First-principles data

Compound & Symmetry & Case & Theory & Remark & Result \\
\hline
Sc4Li2AlGa3 & Amm2 & - & DFT-PBEsol & - & electronic DOS in a window of about ±0.4 eV centered on the Fermi energy 0.736 states/eV per atom; highest zone-center phonon frequency of the computed cell 425.3 cm-1; enthalpy of mixing ΔH$_{mix}$ from the P4/mbm end members Sc$_2$LiGa$_2$ and Sc$_2$LiAl$_2$ 0.577 meV per atom \\
In$_2$Rh$_2$Zn & P4/mbm & (100) surface, 6.5 Å film & vdW-DF2 & - & calculated electronic band gap 0.00 eV \\
BiO$_4$Y & P2/c & - & DFT-HSE06 & doubtful: this method may have relaxed the cell to another structure than the given one & mean atomic volume 13.0 A^3/atom \\
CaCr$_2$Se$_4$ & P2/m & - & optB88-vdW+U & - & largest atomic spin magnetic moment 3.372 μB \\